Simulation summary

PBEsol run on Al4As3PSi4 (space group No. 8) finished: calculated Vickers hardness (empirical relation) = 6.942 GPa, longitudinal wave velocity of the polycrystalline aggregate = 6.797 km/s, transverse sound velocity v_t of the polycrystalline aggregate = 3.881 km/s, Θ_D (elastic) = 461.2 K